formula  symmetry  system  functional  remark  WF [eV]
FeB-type ZrSi (001) surface  -  7.9 Å thick  r²SCAN  -  3.9
half-Heusler TaFeSb  F-43m  (110) surface, 6.3 Å film  PBEsol  doubtful  4.3